First-principles data

* Ta4Nb2CN5 (#6): DFT (r2SCAN) (remark: doubtful: it includes the strain energy of another functional's geometry) enthalpy of formation -1.23 eV/atom
* HfSSe (#10), Hf-site Nb (next to 4 S and 2 Se), biaxially strained by -3% in (100) (hexagonal {0001}), doped at 1 in 8: PBE+D3(BJ) (remark: doubtful) M_tot per cell 0.327 μ_B, maximum spin magnetic moment on a single atom 0.113 μ_B
* CuSn4(110) surface (#68), 11.4 Å thin film: DFT (PBE) average DOS within approximately ±0.2 eV of the Fermi level 0.466 states/eV per atom
* InSn4 (#68): DFT (r2SCAN) (remark: doubtful: it includes the strain energy of another functional's geometry) enthalpy of formation 0.17 eV/atom
* ordered Mg0.75Zn0.25O, film, in (100) orientation,, ~8 Å thick: HSE06@PBE calculated minimum vertical band gap 4.425 eV
* ordered ZnIn0.5Al1.5O4 (#1), neutral missing Al atom (site 1 of 3), simulation box of 28 atoms: BLYP+D3 M_tot per cell 3 μ_B, maximum spin magnetic moment on a single atom 0.556 μ_B
* MgZr(11-20) surface (#166), 9.1 Å thin film: DFT (LDA) average DOS within approximately ±0.2 eV of the Fermi level 0.914 states/eV per atom
* Ge2BiSb3Te8 (#6), neutral Ge interstitial, simulation box of 28 atoms: AM05 calculated energy of the lowest unoccupied state relative to the highest occupied state 0.000 eV